[PBEsol] Si(110) slab with H atoms on the remaining surface sites, band of the Si-H stretch of SiH bonded to Ge and two Si (one mode per cell) at the reacting site after the step PH3(g) → PH2* + H* (at two bonded surface atoms (bare Ge and bare Ge)), 1.3 nm² cell (remark: the product may have lower forms): harmonic frequency ω = 2080 cm-1